{"compound": "methylated amorphous SiO2 (a model of SiOCH), with 2.8 Si-CH3 and 1.4 OH per nm²", "system": "TiI4 adsorbed, 1.45 nm² cell", "method": "transition-state theory on r²SCAN+rVV10", "remark": "not checked against measurements; one patch of a glass that a learned potential made; the slab may have a lower form", "Arrhenius parameter E_a of molecular desorption at 250 °C [eV]": 0.48, "log10 of the pre-exponential factor for molecular desorption in s⁻¹ at 250 °C": 17.3, "decadic logarithm of the molecular desorption rate constant in s⁻¹ at 150 °C": 11.5, "decadic logarithm of the molecular desorption rate constant in s⁻¹ at 250 °C": 12.6}